Computed values

Formula; Symmetry; Method; B_RPA [GPa]
NiNbSi; #62; the RPA on the bulk modulus (on r²SCAN's orbitals); 208
MgIr2Zn5; P4/mmm; the RPA on the bulk modulus (on r²SCAN's orbitals); 140